First-principles data

## SiO2 (amorphous, surface OH: 4.1 nm⁻²), band of the O-H stretch of weakly hydrogen-bonded OH bonded to Si (one mode per cell) at the reacting site after the step O-H* + O-Hf(NEtMe)3* → (O)2Hf(NEtMe)2* + HNEtMe (earlier: Hf(NEtMe)4 binds at O-H and loses NEtMe as HNEtMe), in-plane cell area of 1.5 nm²
r2SCAN+rVV10 results
remark: such values missed their lab check in r2SCAN+rVV10; one small patch, and a learned potential made the glass; the product may have lower forms
harmonic vibrational frequency: 3761 cm⁻¹
harmonic band position after H → D exchange: 2738 cm⁻¹

## initial complex of ZrH2F2 with AlH3 on the gas-phase ligand-exchange pathway to ZrH3F + AlH2F, spin multiplicity 1
r2SCAN-D4//ωB97X-D3(BJ) results
remark: not checked against measurements
298 K enthalpy referenced to the isolated reactants: -170.5 kJ mol⁻¹

## ZnEt2 adsorbed on bare anatase TiO2(001), molecular adsorption, coverage 0.78 nm⁻²
ωB97M-V//r2SCAN+rVV10 results
remark: not checked against measurements; the real surface's reconstruction is left out; the surface is metastable, as it has a lower form; at best metastable, as a reacted form is lower in r2SCAN+rVV10; a bond of the surface opens
E_slab+ads − E_slab − E_ads,free: -1.56 eV

## Y-doped InP (F-43m, 3.1×10²⁰ cm⁻³, 1.56% of In sites substituted), periodically arranged neutral impurities, cell dimensions from r2SCAN+rVV10 for the undoped crystal, no spin-orbit interaction
TASK on r2SCAN geometries results
remark: not checked against measurements
electron–dopant coupling strength (RMS matrix element × cell volume, Δk = 0.93 Å⁻¹, 0.88 eV from the CB edge): 83 eV Å³